{"formula": "polar orthorhombic (Pca21) HfO2 with La on 12.5% of the cation sites and compensating vacancies on 3.12% of the O sites, with the dopants filling adjacent cation planes in turn, normal to the polar phase's a axis", "case": "stress-free, Hf28La4O62 cell, uniform polarization reversal with oxygen crossing the cation planes, through Pbcm", "xc": "PBEsol", "remark": "the same calculation in r2SCAN+rVV10 missed its lab check; includes an atom's hop to another site; real films switch at far lower fields", "homogeneous-switching coercive field from the path's steepest slope, forward [MV/cm]": 18.9, "homogeneous-switching coercive field from the path's steepest slope, backward [MV/cm]": 19.0}
{"formula": "Gd/F co-substituted polar orthorhombic HfO₂, Gd at 12.5% of the cation sublattice and F at 6.25% of the anion sublattice", "case": "stress-free, single Hf₂₈Gd₄O₆₀F₄ special quasirandom structure, collective polarization reversal through the nonpolar tetragonal intermediate", "xc": "r²SCAN+rVV10", "remark": "this method missed its lab check; real films switch at far lower fields", "homogeneous-switching coercive field from the path's steepest slope, forward [MV/cm]": 18.4, "homogeneous-switching coercive field from the path's steepest slope, backward [MV/cm]": 13.9}
{"formula": "wurtzite GaN with Zn on 8.33% of the cation sites and Sn on 8.33% of the cation sites", "case": "stress-free, one quasi-random Ga40Zn4Sn4N48 cell, uniform polarization reversal through the layered hexagonal structure", "xc": "PBEsol", "remark": "the same calculation in r2SCAN+rVV10 missed its lab check; real films switch at far lower fields", "homogeneous-switching coercive field from the path's steepest slope, forward [MV/cm]": 33.4, "homogeneous-switching coercive field from the path's steepest slope, backward [MV/cm]": 33.0}
{"formula": "Sc,Mo-codoped polar orthorhombic HfO₂ (Pca2₁) with 12.5% Sc and 6.25% Mo on the cation sites", "case": "zero stress, single Hf₂₆Sc₄Mo₂O₆₄ SQS cell, homogeneous polarization switching with polar and spacer layers interchanged", "xc": "r²SCAN+rVV10", "remark": "this method missed its lab check; another path to the same state is lower; real films switch at far lower fields", "homogeneous-switching coercive field from the path's steepest slope, forward [MV/cm]": 11.5, "homogeneous-switching coercive field from the path's steepest slope, backward [MV/cm]": 13.4}
{"formula": "polar orthorhombic (Pca21) HfO2 with Sc on 12.5% of the cation sites and W on 6.25% of the cation sites", "case": "stress-free, one quasi-random Hf26Sc4W2O64 cell, uniform polarization reversal with oxygen crossing the cation planes, through Pbcm", "xc": "r2SCAN", "remark": "the same calculation in r2SCAN+rVV10 missed its lab check; real films switch at far lower fields", "homogeneous-switching coercive field from the path's steepest slope, forward [MV/cm]": 20.2, "homogeneous-switching coercive field from the path's steepest slope, backward [MV/cm]": 21.3}
{"formula": "polar orthorhombic (Pca21) Hf₀.₂₅Zr₀.₇₅O₂ with Sc on 6.25% of the cation sites and compensating vacancies on 1.56% of the O sites", "case": "zero pressure, single Zr₂₃Hf₇Sc₂O₆₃ SQS realization, uniform (no nucleation or domain walls) switching via Pbcm with through-plane O displacement past the cations", "xc": "r2SCAN", "remark": "the same calculation in r2SCAN+rVV10 missed its lab check; real films switch at far lower fields", "homogeneous-switching coercive field from the path's steepest slope, forward [MV/cm]": 16.5, "homogeneous-switching coercive field from the path's steepest slope, backward [MV/cm]": 16.4}
{"formula": "polar orthorhombic (Pca21) ZrO2 with Nd on 6.25% of the cation sites and compensating vacancies on 1.56% of the O sites", "case": "(111) film at +2% biaxial strain, one quasi-random Zr30Nd2O63 cell, uniform polarization reversal through the tetragonal structure", "xc": "LDA", "remark": "the same calculation in r2SCAN+rVV10 missed its lab check; probably an upper bound; the tetragonal structure is distorted; real films switch at far lower fields", "homogeneous-switching coercive field from the path's steepest slope, forward [MV/cm]": 8.6, "homogeneous-switching coercive field from the path's steepest slope, backward [MV/cm]": 5.5}
{"formula": "La/H co-substituted polar orthorhombic HfO₂, La at 3.12% of the cation sublattice and H at 1.56% of the anion sublattice", "case": "stress-free, single Hf₃₁LaO₆₃H special quasirandom structure, collective polarization reversal through the nonpolar tetragonal intermediate", "xc": "r2SCAN", "remark": "the same calculation in r2SCAN+rVV10 missed its lab check; real films switch at far lower fields", "homogeneous-switching coercive field from the path's steepest slope, forward [MV/cm]": 18.5, "homogeneous-switching coercive field from the path's steepest slope, backward [MV/cm]": 16.6}
{"formula": "wz-ZnO with Y and compensating vacancies on 4.17% and 2.08% of the cation lattice sites, respectively", "case": "stress-free, one Zn₄₅Y₂O₄₈ SQS, homogeneous ferroelectric reversal along the path through the layered-hexagonal nonpolar reference", "xc": "r2SCAN", "remark": "the same calculation in r2SCAN+rVV10 missed its lab check; includes an atom's hop to another site; real films switch at far lower fields", "homogeneous-switching coercive field from the path's steepest slope, forward [MV/cm]": 19.8, "homogeneous-switching coercive field from the path's steepest slope, backward [MV/cm]": 19.3}
{"formula": "Ca,Ta-codoped polar orthorhombic HfO₂ (Pca2₁) with 3.12% Ca and 6.25% Ta on the cation sites", "case": "zero pressure, single Hf₂₉Ta₂CaO₆₄ SQS realization, uniform (no nucleation or domain walls) switching via Pbcm with through-plane O displacement past the cations", "xc": "LDA", "remark": "the same calculation in r2SCAN+rVV10 missed its lab check; real films switch at far lower fields", "homogeneous-switching coercive field from the path's steepest slope, forward [MV/cm]": 19.2, "homogeneous-switching coercive field from the path's steepest slope, backward [MV/cm]": 19.7}
{"formula": "polar orthorhombic (Pca21) HfO₂ with Y on 12.5% of the cation sites and compensating vacancies on 3.12% of the O sites", "case": "(111)-oriented film at 0% epitaxial strain, biaxial, one Hf₂₈Y₄O₆₂ special quasirandom structure, uniform switching in which polar layers become spacers and vice versa", "xc": "LDA", "remark": "the same calculation in r2SCAN+rVV10 missed its lab check; real films switch at far lower fields", "homogeneous-switching coercive field from the path's steepest slope, forward [MV/cm]": 7.7, "homogeneous-switching coercive field from the path's steepest slope, backward [MV/cm]": 2.3}
{"formula": "polar orthorhombic (Pca21) ZrO₂ with N on 3.12% of the anion sites and compensating vacancies on 1.56% of the O sites", "case": "(001) thin film, ε_biaxial = 0%, Zr₃₂O₆₁N₂ supercell, coherent switching by interchange of the polar and spacer layers", "xc": "r²SCAN+rVV10", "remark": "this method missed its lab check; real films switch at far lower fields", "homogeneous-switching coercive field from the path's steepest slope, forward [MV/cm]": 8.8, "homogeneous-switching coercive field from the path's steepest slope, backward [MV/cm]": 5.2}
{"formula": "polar orthorhombic (Pca21) HfO₂ with Sr on 6.25% of the cation sites and compensating vacancies on 3.12% of the O sites", "case": "Hf₃₀Sr₂O₆₂ SQS (one configuration), (001) film strained biaxially by -2%, collective polarization reversal, o-t-o path", "xc": "PBEsol", "remark": "the same calculation in r2SCAN+rVV10 missed its lab check; the tetragonal structure is distorted; real films switch at far lower fields", "homogeneous-switching coercive field from the path's steepest slope, forward [MV/cm]": 20.2, "homogeneous-switching coercive field from the path's steepest slope, backward [MV/cm]": 9.6}
{"formula": "Y/F co-substituted polar orthorhombic Hf₀.₅Zr₀.₅O₂, Y at 12.5% of the cation sublattice and F at 6.25% of the anion sublattice", "case": "zero stress, single Hf₁₄Zr₁₄Y₄O₆₀F₄ SQS cell, homogeneous polarization switching with polar and spacer layers interchanged", "xc": "LDA", "remark": "the same calculation in r2SCAN+rVV10 missed its lab check; real films switch at far lower fields", "homogeneous-switching coercive field from the path's steepest slope, forward [MV/cm]": 10.8, "homogeneous-switching coercive field from the path's steepest slope, backward [MV/cm]": 4.2}
{"formula": "Y,V-codoped polar orthorhombic ZrO₂ (Pca2₁) with 6.25% Y and 6.25% V on the cation sites", "case": "stress-free, single Zr₂₈Y₂V₂O₆₄ special quasirandom structure, collective polarization reversal through the nonpolar tetragonal intermediate", "xc": "r²SCAN+rVV10", "remark": "this method missed its lab check; the path passes a structure below both polar states; probably an upper bound; real films switch at far lower fields", "homogeneous-switching coercive field from the path's steepest slope, forward [MV/cm]": 10.3, "homogeneous-switching coercive field from the path's steepest slope, backward [MV/cm]": 10.7}
{"formula": "wurtzite-structure AlN containing 16.7 at.% calcium and 16.7 at.% titanium relative to total cations", "case": "(0001) film with εxx = εyy = +2% in the film plane, one Al₃₂Ca₈Ti₈N₄₈ SQS supercell, all dipoles reversed together via the layered hexagonal structure", "xc": "r²SCAN+rVV10", "remark": "this method missed its lab check; real films switch at far lower fields", "homogeneous-switching coercive field from the path's steepest slope, forward [MV/cm]": 22.7, "homogeneous-switching coercive field from the path's steepest slope, backward [MV/cm]": 20.9}